optB88-vdW//r2SCAN+rVV10 gives the reaction N-H* + MoOF4 → N-MoOF3* + HF at a full inhibitor layer of acetylacetone (enol) (bound by Hacac + NH2* → C5H7O2* + NH3; 3.4 per nm²), less one molecule per cell, on amorphous Si3N4 film surface with NH2 and NH site densities of 4.3 and 4.3 nm⁻², respectively (supercell area of 1.16 nm²) (remark: not checked against measurements; its edge-sharing tetrahedra may be unusually reactive; one patch of a glass that a learned potential made; the slab has a lower form) a transition-state energy relative to the separated reactants of 0.54 eV, an E_a from the adsorbed state of 1.81 eV, an increase in TS energy caused by the inhibitor, relative to the uninhibited surface, each at its best site of 1.28 eV and an E(separated products) − E(separated reactants) of -0.08 eV. r²SCAN predicts that an O atom (bonded to 2 Ga and 1 Zn; 2.74 Å from the defect) at an O vacancy (charge 0; the missing O was bonded to 2 In and 2 Zn; nearest metals In at 2.1 Å, In at 2.1 Å, Zn at 2.5 Å, Zn at 2.6 Å and Ga at 3.7 Å) in amorphous InGaZnO4 of low density (5.24 g/cm³) (remark: not checked against measurements; a learned potential made the glass; includes a lasting rearrangement of the glass; with the core hole its sign may differ) has an initial-state oxygen 1s core-electron binding energy minus its mean value in the film without defects of 0.24 eV and an O 1s BE shift (initial state only, same atom, defective minus pristine) of 0.02 eV. r2SCAN + harmonic transition-state theory predicts that an O vacancy near the interface of amorphous Al2O3 on bixbyite In2O3(001) (1.1 Å into the amorphous Al2O3 from interface 2, total charge +1, reaction: H in the O vacancy → the vacancy + H on a nearby anion) (remark: one path at one site in one model; an end point may not be fully relaxed; more than one step, with one saddle converged; the products have a lower arrangement; only H's modes are counted, with one too many at the saddle; no tunnelling; not checked against measurements) has a k_r,H/k_r,D at 125 °C of 1.1 and a k_r,H/k_r,D at 400 °C of 1.1. rev-vdW-DF2 gives Co(CO)3 adsorbed on the Si-terminated CoSi2(111) surface precovered with 16.1 Si atoms/nm² (A = 1.12 nm²) (remark: this method missed its lab check on clean surfaces) a formation energy taking Co(s), CH4(g), H2O(g) and H2(g) as the reference states of 5.12 eV. LC-ωPBE-D3(BJ)/SMD//B3LYP-D4 gives the reaction H3PO4 + Si(OH)(OSiH3)(NHSiH3)2 → SiH3(NH2) + Si(OH)(OSiH3)(NHSiH3)(OP(O)(OH)2) in water (1 M undissociated species in pure water, implicit solvent only) (remark: checked against only a few measurements) a G(products) − G(reactants) at 25 °C of -31.1 kJ mol⁻¹. RPBE predicts that grain-boundary S in fcc Cu (Σ17 symmetric tilt, (410) plane, [001] axis) (Γ = 1/0.79 atoms/nm²) (remark: only its sign in r2SCAN was checked against measurements) has a Rice-Wang change in work of separation per solute atom, solute at its most stable site on either fracture surface (negative if embrittling) of -1.63 eV. r²SCAN predicts that a Zn atom (bonded to 4 O; 2.25 Å from the defect) at interstitial H (charge +1; as a hydroxyl; nearest metals Zn at 2.3 Å, Zn at 2.3 Å, In at 2.6 Å, Ga at 2.8 Å and In at 3.0 Å) in amorphous In-Ga-Zn oxide (In:Ga:Zn = 2:1:1) (remark: not checked against measurements; a learned potential made the glass; without the cell's charged background, about 0.2 eV higher per unit of positive charge; with the core hole its sign may differ) has an initial-state zinc 1s core-electron binding energy minus its mean value in the film without defects of 0.22 eV and a Zn 1s BE shift (initial state only, same atom, defective minus pristine) of 0.07 eV. r2SCAN+rVV10//rev-vdW-DF2 gives the reaction Ru(PF3)* → Ru* + PF3* on Ru/Si-terminated CsCl-type RuSi(110) (remark: this method puts whole depositions too far uphill) a ΔE_r (each adsorbed species calculated separately) of -0.06 eV. RPBE//rev-vdW-DF2 gives the reaction BH* → B* + H* on Mo(110) precovered with 10.7 F per nm² (1.12 nm² cell) (remark: the layer rearranges into a higher form than its reference, and a lower one may exist; the layer has a lower arrangement that the search missed; the barrier may be too high, as the path starts above the reactants' lowest state) an E_a from the adsorbed reactant of 0.76 eV. r2SCAN+rVV10 predicts that the reaction HfCl4 → HfCl3* + Cl* (dissociative adsorption) on clean a-Al2O3 slab (simulation cell of area 1.11 nm²) (remark: one patch of a glass that a learned potential made) has a ZPE(TS) − ZPE(adsorbed reactants) of 0.01 eV, a zero-point correction to E_TS − E(separated reactants) of 0.03 eV, a zero-point correction to the adsorption energy of the unreacted molecule of 0.02 eV and a zero-point correction to the reaction energy (from the separated reactants to the product) of 0.03 eV. r²SCAN predicts that Hf at the Ga position in CuAu-type In0.5Ga0.5As (q = +1, mostly random alloy modeled by alternating In/Ga (001) layers) (remark: such values missed their lab check; one k-point can split like atoms by about 0.3 eV) has an initial-state E_B(defective) − E_B(pristine) for As 3d, averaged over 4 atoms 2.6 Å from the defect center of 0.05 eV. r2SCAN on HSE06 geometries predicts that Au on Si's site next to interstitial C in diamond cubic Si [Fd-3m] (charge -2, spin 1/2, about Cs symmetry, nucleus: Si with 4 Si at 2.34 to 2.36 Å, 3.23 Å from the atom with the most spin, mean of 2 alike) (remark: another electronic state than HSE06's) has a net unpaired spin inside the atomic Voronoi polyhedron of 0.008 electrons. PBEsol + Landauer transport predicts that the Σ37 (743)[-111] symmetric tilt grain boundary in CsCl-type NiAl (remark: the same calculation in r2SCAN missed its lab check on pure metals' clean boundaries; a lower structure may exist; may depend on the cell's size) has a RA product of 0.414 fΩ m², a 1 − T̄ (T̄ = mean electron transmission probability) of 30.3 % and a Landauer G/A of 0.7327 ×10¹⁵ S/m². HSE06+rVV10 on r2SCAN+rVV10 geometries predicts that one Sc atom on suspended single-layer 1H-WS2 with two vertically aligned S vacancies, one per face (remark: the same calculation in r2SCAN+rVV10 missed its lab check) has an adsorption energy at the most stable site, relative to the isolated atom (positive = bound) of 4.34 eV, a ΔE_TS for atom permeation, referenced to the gas-phase atom of 0.56 eV, an energy change from an adatom on the pristine sheet to the most stable site of -2.91 eV and an energy at the through-sheet saddle point with respect to an adatom on the defect-free sheet of 1.99 eV. transition-state theory on optB88-vdW//r2SCAN+rVV10 predicts that the reaction O-H* + HfCpCl3 → O-HfCl3* + CpH (HfCpCl3 = trichloro(cyclopentadienyl)hafnium) on TiN(111) covered by a complete O layer continuing the N sublattice, with H on one third of the O atoms (in-plane cell area 0.93 nm², pressure of the gas 10 Pa) (remark: r2SCAN+rVV10 missed its lab check on sticking probabilities; with estimated vibrations) has a log10 of the rate constant from the adsorbed state in s⁻¹ at 250 °C of 4.6. PBEsol predicts that a single Sc adatom on L12-Al3Sc(211) with mixed Al/Sc termination (unreconstructed, termination with the lowest surface energy) (remark: the same calculation in r2SCAN missed its lab check on pure metals' adatoms) has a diffusion barrier E_m along [01-1] of 0.21 eV and a total activation energy of diffusion (E_form + E_mig) in the [01-1] direction, stoichiometric crystal at 300 °C of 1.57 eV.